Q: What does r²SCANh give for half-Heusler MgAgSb?
A: The formation energy is -0.3 eV per atom.

Q: What does revTPSS give for HfZrN2 (R-3m)?
A: The magnetic moment is 0.0 μB per atom.